DFT results

When W$_{2}$RuAl$_{5}$ (space group P4/mmm) is calculated with DFT (r2SCAN), the lattice parameter along the a axis is 3.797 angstrom and the unit-cell parameter c is 8.199 angstrom.
We ran DFT (r2SCAN) on substitutional Y on the Ca site in Ca$_{2}$MgCu$_{4}$Si$_{3}$ (space group C222) (1 in 6) and found that its lattice parameter along the a axis is 5.773 angstrom, its unit-cell edge length b is 5.779 angstrom, its unit-cell parameter c is 10.03 angstrom, its average distance from the dopant site to its 17 nearest neighbors is 3.187 angstrom and its relative variation of the volume per atom is -0.560 %.
When substitutional Ge on the Ga site in defect stannite ZnGa$_{2}$Se$_{4}$ (1 in 10) is calculated with DFT (r2SCAN), the lattice parameter along the a axis is 5.488 angstrom, the unit-cell parameter c is 11.28 angstrom, the average distance from the dopant site to its 4 nearest neighbors is 2.548 angstrom and the relative variation of the volume per atom is 0.925 %.
We ran DFT (r2SCAN) on NbMo$_{3}$As$_{6}$ (space group Cm) and found that its lattice parameter along the a axis is 13.32 angstrom, its unit-cell edge length b is 3.332 angstrom and its unit-cell parameter c is 9.664 angstrom.
When Pd substituting for Ag in SrAg3Al2 (space group P6/mmm) (1 in 18) is calculated with DFT (r2SCAN), the lattice parameter along the a axis is 5.807 angstrom, the unit-cell parameter c is 4.241 angstrom, the average distance from the dopant site to its 8 nearest neighbors is 2.733 angstrom and the relative variation of the volume per atom is -0.443 %.
When Ba substituting for K (site 2 of 2) in CsK2InCl6 (space group R3) (1 in 6) is calculated with hybrid DFT (HSE06), the lattice parameter along the a axis is 7.846 angstrom, the unit-cell parameter c is 20.38 angstrom, the average distance from the dopant site to its 6 nearest neighbors is 3.105 angstrom and the relative variation of the volume per atom is 2.665 %.
When MgCuSi (space group P31m) is calculated with DFT (r2SCAN), the lattice parameter along the a axis is 6.245 angstrom and the unit-cell parameter c is 4.016 angstrom.
When substitutional Al on the Si site in Ag$_{3}$SiTe$_{4}$ (space group I$\bar{4}$2m) (1 in 5) is calculated with DFT (r2SCAN), the lattice parameter along the a axis is 6.241 angstrom, the unit-cell parameter c is 12.57 angstrom, the average distance from the dopant site to its 4 nearest neighbors is 2.626 angstrom and the relative variation of the volume per atom is 0.230 %.